Relaxed structures from a DFT study of the reaction Ni(acac)2* → Ni(CH3C(O)CHC(CH2)O)(acac)* + H* on Ni/Si-terminated NiSi(111) precovered with 5.2 Cl per nm²

They can include metastable forms and reference structures, such as a clean host or a free molecule. Learned potentials proposed many of the starting structures, and made any amorphous part.

A slab (Cl8Ni56Si64), relaxed in rev-vdW-DF2 with the first 68 atoms held:
128
Lattice="12.7812 0 0 -2.3901 12.0786 0 0 0 27.5" pbc="T T F"
Si 12.391 1.375 6
Si 5.402 4.395 6
Si 11.195 7.415 6
Si 4.207 10.434 6
Ni 7.761 0.351 6.214
Ni 0.773 3.371 6.214
Ni 6.566 6.391 6.214
Ni -0.422 9.41 6.214
Si 2.795 2.331 6.349
Si 8.588 5.351 6.349
Si 1.6 8.37 6.349
Si 7.393 11.39 6.349
Si 8.068 2.721 6.425
Si 1.08 5.741 6.425
Si 6.873 8.76 6.425
Si -0.115 11.78 6.425
Ni 10.09 1.681 6.56
Ni 3.102 4.701 6.56
Ni 8.895 7.721 6.56
Ni 1.907 10.74 6.56
Si 5.46 0.657 6.774
Si 11.253 3.677 6.774
Si 4.265 6.697 6.774
Si 10.058 9.716 6.774
Ni 4.741 2.824 7.511
Ni 10.534 5.844 7.511
Ni 3.546 8.863 7.511
Ni 9.339 11.883 7.511
Ni 1.213 1.257 7.78
Ni 7.007 4.277 7.78
Ni 0.018 7.296 7.78
Ni 5.811 10.316 7.78
Si 7.483 0.404 8.517
Si 0.494 3.424 8.517
Si 6.288 6.443 8.517
Si -0.701 9.463 8.517
Ni 8.646 2.4 8.731
Ni 1.658 5.42 8.731
Ni 7.451 8.439 8.731
Ni 0.463 11.459 8.731
Si 10.668 1.36 8.866
Si 3.16 1.75 8.942
Si 3.68 4.379 8.866
Si 8.953 4.77 8.942
Si 9.473 7.399 8.866
Si 1.965 7.789 8.942
Si 2.485 10.419 8.866
Si 7.758 10.809 8.942
Ni 5.182 0.71 9.077
Ni 10.975 3.73 9.077
Ni 3.987 6.749 9.077
Ni 9.78 9.769 9.077
Si 6.345 2.706 9.291
Si -0.643 5.725 9.291
Si 5.15 8.745 9.291
Si -1.838 11.765 9.291
Ni -0.167 1.853 10.028
Ni 5.627 4.873 10.028
Ni -1.362 7.892 10.028
Ni 4.432 10.912 10.028
Ni 9.087 0.286 10.296
Ni 2.099 3.305 10.296
Ni 7.892 6.325 10.296
Ni 0.903 9.345 10.296
Si 8.368 2.453 11.033
Si 1.38 5.472 11.033
Si 7.173 8.492 11.033
Si 0.185 11.512 11.033
Ni 9.53 4.462 11.204
Ni 8.344 10.496 11.187
Ni 3.739 1.443 11.268
Ni 2.551 7.502 11.268
Si 5.771 0.396 11.419
Si 11.536 3.384 11.411
Si 4.041 3.815 11.404
Si 4.58 6.444 11.406
Si 9.823 6.839 11.443
Si 10.351 9.436 11.429
Si 2.852 9.868 11.398
Si 11.03 0.78 11.475
Ni -2.129 11.786 11.541
Ni 6.091 2.752 11.58
Ni -0.935 5.76 11.562
Ni 4.899 8.802 11.589
Si 1.428 1.726 11.803
Si 7.233 4.76 11.768
Si 0.249 7.755 11.758
Si 6.06 10.797 11.769
Ni 0.696 3.92 12.535
Ni -0.566 9.952 12.735
Ni 7.616 0.923 12.785
Ni 9.931 2.346 12.843
Ni 2.974 5.352 12.829
Ni 6.418 6.966 12.773
Ni 1.77 11.383 12.844
Ni 8.748 8.393 12.853
Si 8.115 10.509 13.537
Ni 4.492 3.427 13.578
Si 9.244 4.432 13.556
Ni 10.324 6.486 13.633
Si 2.205 7.37 13.638
Ni 3.285 9.461 13.569
Ni 11.59 0.511 13.683
Si 3.413 1.337 13.65
Ni 6.847 4.644 13.919
Ni -0.136 7.601 13.924
Ni 5.683 10.679 13.919
Si -1.527 11.653 13.853
Ni 1.082 1.768 14.022
Si 6.364 2.343 14.012
Si 11.868 2.876 14.023
Si -0.563 5.347 13.953
Si 5.146 8.369 14.011
Si 10.638 8.748 14.121
Si 2.338 3.612 14.214
Si 4.805 5.73 14.171
Si 3.627 11.751 14.164
Si 9.364 0.565 14.279
Si 8.14 6.612 14.283
Si 1.131 9.592 14.257
Cl 7.046 3.283 15.883
Cl 5.871 9.326 15.861
Cl 10.31 9.418 16.096
Cl 5.799 0 16.239
Cl 9.4 0.821 16.344
Cl 4.444 5.931 16.25
Cl 0.913 9.78 16.311
Cl 8.06 6.769 16.352
